Compound, Space group, System, Theory, Result
Ba4Zr2SnPbO12, "I4/mmm, tetragonal", -, r2SCAN meta-GGA, calculated Eg^dir 1.833 eV
TaCo7, P4/mmm, -, r2SCAN meta-GGA, calculated bandgap 0.0 eV
Ba2FeNbO6, "Fm-3m, cubic", -, MACE-MPA-0 (machine-learned potential), min. optical phonon freq. at Γ (imag. as negative) 114.7 cm^-1
InScO3, "P3m1, trigonal", -, DFT (PBEsol), min. optical phonon freq. at Γ (imag. as negative) 134.3 cm^-1; mean electronic dielectric constant ε∞ 5.183; isotropically averaged refractive index n(λ → ∞) 2.277; birefringence n∥ − n⊥ relative to the optic axis -0.099
Ta3CrO8, Immm, on the lattice of V3CrO8, DFT-LDA, calculated bandgap 0.0 eV
CrMoB8, "C2/m, monoclinic", (010) in-plane biaxial strain of +1%, r2SCAN+rVV10, density of states within about 0.2 eV of the Fermi energy 0.085 states/eV per atom
RbKFeF5, "C2/m, monoclinic", -, r2SCAN meta-GGA, largest on-site spin moment 4.250 μB
Zn2TeSe, "R-3m, rhombohedral", -, PET-OMat-S (machine-learned potential), VRH shear modulus G 29.32 GPa; Young's modulus E in the Hill approximation 76.74 GPa; Poisson's ratio from the Hill-averaged bulk and shear moduli 0.309; polycrystalline longitudinal elastic wave velocity vl 4.055 km s⁻¹; shear sound speed (polycrystalline) 2.132 km s⁻¹; Debye temperature derived from elastic moduli 254.4 K